formula; space group; case; theory; remark; surface energy [J/m²]; experiment
As1 La1 Pt1(110) surface; I4_1md; 7.4-Å-thick slab; TM; doubtful: it includes the strain energy of another functional's geometry; 1.19; -
Ba2 In1 Zn1(110) surface; Fm-3m; 11.6-Å-thick slab; AM05; doubtful: it includes the strain energy of another functional's geometry; 0.61; -
Ag4 Hf1 Sc1(110) surface; P4/mmm; 9.9-Å-thick slab; MS1; doubtful: it includes the strain energy of another functional's geometry; 1.30; -
Zr5Mo; P4/mmm; (101) surface, 12.7 Å film; SOGGA; doubtful: it includes the strain energy of another functional's geometry; 2.16; -
Ir1 P1 Sb1(001) surface; P2_1/c; 11.5-Å-thick slab; rVV10; doubtful: it includes the strain energy of another functional's geometry; 1.42; -
Ni6In2SnSb; P-6m2; (11-20) surface, 8.3 Å film; r2SCAN meta-GGA; -; 1.21; -
Zr4BTe4; C2/m; (010) surface, 3.7 Å film; N12; doubtful: it includes the strain energy of another functional's geometry; 1.02; -
Cu4 Si1(110) surface; I4/m; 11.9-Å-thick slab; DFT-LDA; -; 2.47; -
Ag1 Ni2 Zr2(100) surface; P4/mbm; 10.5-Å-thick slab; EAM (force field); -; 1.85; -
Ba1 Ca4 Zn1(110) surface; P4/mmm; 10.8-Å-thick slab; r2SCAN meta-GGA; -; 0.44; -
Hg1 Te5 Zn4(100) surface; I-4m2; 4.4-Å-thick slab; WC; doubtful: it includes the strain energy of another functional's geometry; 0.32; -
Cu4 S4 Zr1(001) surface; I-42m; 5.3-Å-thick slab; HSE06 hybrid DFT; -; 0.27; -
Ir3Ni; P-6m2; (11-20) surface, 5.4 Å film; MACE-MPA-0 (machine-learned potential); -; 2.70; -
Ge1 Nb1 Sc1(001) surface; P4/nmm; 7.4-Å-thick slab; HSE06 hybrid DFT; doubtful: it includes the strain energy of another functional's geometry; 1.13; -
Al1 As5 Ga4(010) surface; Cm; 4.0-Å-thick slab; DFT-LDA; doubtful: it includes the strain energy of another functional's geometry; 0.71; -
fergusonite TbNbO4(010) surface; -; 11.0-Å-thick slab; MACE-MPA-0 (machine-learned potential); -; 1.04; -
Al1 Cr1 F6(11-20) surface; R-3; 5.0-Å-thick slab; r2SCAN meta-GGA; -; 1.06; -
C4 Ti3 W1(100) surface; I4/mmm; 4.3-Å-thick slab; r2SCAN meta-GGA; -; 1.79; -
Nb4Mo3Cr; P4/mmm; (110) surface, 4.5 Å film; SOGGA; doubtful: it includes the strain energy of another functional's geometry; 2.95; -
Rb2Se5; C2/m; (010) surface, 17.0 Å film; HSE06 hybrid DFT; -; 0.20; -
TiMo; Pmmn; (010) surface, 7.9 Å film; EAM (force field); -; 1.95; -
Sr2CuWO6; I4/m; (100) surface, 8.0 Å film; r2SCAN meta-GGA; -; 1.09; -
stishovite (SiO2); P4_2/mnm; (100) surface, 10.5-Å-thick slab; r2SCAN meta-GGA; -; 1.38; SiO2 (amorphous, fused silica): mean surface energy 0.3 J/m² (approximate, solid-vapour)
YNiIn; P-62m; (10-10) surface, 19.1 Å film; WC; doubtful: it includes the strain energy of another functional's geometry; 1.67; -
Au1 Ga1 Te3(010) surface; P-1; 12.8-Å-thick slab; PET-OMat-S (machine-learned potential); -; 0.18; -
Ni3AgAl4; P4/mmm; (110) surface, 10.2 Å film; r2SCAN+rVV10; -; 1.77; -
O2 Pb1(100) surface; Pnma; 16.3-Å-thick slab; MACE-MPA-0 (machine-learned potential); -; 0.51; -
WMn2Ga; Fm-3m; (110) surface, 8.3 Å film; r2SCAN meta-GGA; doubtful; 1.86; -
Ga5 La4 Y1(101) surface; P4/mmm; 14.4-Å-thick slab; HSE12s; doubtful: it includes the strain energy of another functional's geometry; 1.19; -
La1 Pt2 Y1(010) surface; Amm2; 3.8-Å-thick slab; PET-OMAD-S (machine-learned potential); -; 1.06; -
Co1 V5(010) surface; Cmmm; 12.2-Å-thick slab; vdW-DF3-opt2; doubtful: it includes the strain energy of another functional's geometry; 3.20; -
Fe1 Ir2(100) surface; C2/m; 18.6-Å-thick slab; DFT (PBEsol); not the ground state; 3.20; -